First-principles data

Formula, System, Method, Remark, Result
InGaZnO4 in a low-density amorphous state at 5.53 g/cm³, "In atom (neighbours O at 2.10, 2.11, 2.14 and 2.15 Å; H at 1.86 Å; nearest metal Zn at 3.03 Å; 1.86 Å from the defect) at interstitial H (charge -1; as H on metal; nearest metals In at 1.9 Å, In at 2.3 Å, Ga at 3.2 Å, In at 3.2 Å and In at 3.3 Å)", DFT-r2SCAN, "such values missed their lab check, which had only other elements; a learned potential made the glass; usually not the lowest form at this charge", quadrupole coupling constant C_Q of ¹¹⁵In -109 MHz; EFG tensor asymmetry 0.48
a-InGaZnO (In:Ga:Zn = 10:1:1), "In atom (bonded to 5 O; 3.61 Å from the defect) at an O vacancy holding one H (charge +1; as H on metal; the missing O was bonded to 3 In; nearest metals In at 2.0 Å, In at 2.3 Å, In at 2.4 Å, In at 3.1 Å and In at 3.6 Å)", HSE06 on r2SCAN geometries, "such values missed their lab check, which had only other elements; a learned potential made the glass", quadrupole coupling constant C_Q of ¹¹⁵In -137 MHz
a-InGaZnO (In:Ga:Zn = 3:1:2), "In atom (bonded to 5 O and 1 H; to 6 O without the defect; 1.87 Å from the defect) at an O vacancy holding one H (charge -1; as H on metal; the missing O was bonded to 2 In and 2 Zn; nearest metals In at 1.3 Å, In at 1.7 Å, In at 2.8 Å, Zn at 3.8 Å and Ga at 3.8 Å)", LAK on r2SCAN geometries, "such values missed their lab check, which had only other elements; a learned potential made the glass; metals trap two of the electrons, and in HSE06 such forms are almost never as stable as charge +1", quadrupole coupling constant C_Q of ¹¹⁵In 111 MHz